crystal  space group  theory  result
Zn6AuPd2  No. 189  r²SCAN  nearest neighbours (Pd–Zn) 2.56 Å; nearest neighbours (Au–Zn) 2.67 Å
PaLi3Br8  No. 166  r²SCAN+rVV10  nearest neighbours (Li–Br) 2.59 Å; nearest neighbours (Pa–Br) 2.71 Å
TiFeRhAl  F-43m  r²SCAN  nearest neighbours (Fe–Al) 2.57 Å; nearest neighbours (Ti–Fe) 2.57 Å; nearest neighbours (Ti–Rh) 2.57 Å
CuPt2Ni  No. 166  r²SCAN  nearest neighbours (Ni–Pt) 2.61 Å; nearest neighbours (Pt–Cu) 2.65 Å
Eu2TlBr6  No. 162  r²SCAN+rVV10  nearest neighbours (Eu–Br) 2.92 Å; nearest neighbours (Tl–Br) 3.27 Å
Pb2CdPtLi4  No. 115  r²SCAN  nearest neighbours (Li–Li) 2.77 Å; nearest neighbours (Li–Pt) 2.77 Å; nearest neighbours (Li–Pb) 2.82 Å; nearest neighbours (Cd–Pb) 2.98 Å
YLa3Ca3S8  No. 166  r²SCAN+rVV10  nearest neighbours (Y–S) 2.76 Å; nearest neighbours (Ca–S) 2.83 Å; nearest neighbours (La–S) 2.91 Å
Ga5Zn2Ag12  No. 12  r²SCAN  nearest neighbours (Ag–Zn) 2.62 Å; nearest neighbours (Ag–Ga) 2.65 Å